Computed values

We ran MACE-MPA-0 (machine-learned potential) on NbSb5O6 (I4/mmm) (remark: doubtful: the cell and its end members may not have kept one structure) and found that its energy of mixing from NbO and SbO in the Pm-3m structure is 28.6 meV/atom.
We ran DFT (PBEsol) on Nb₅SbO₆ (No. 139) (remark: doubtful: the cell and its end members may not have kept one structure) and found that its energy of mixing from NbO and SbO in the Pm-3m structure is 63.85 meV/atom.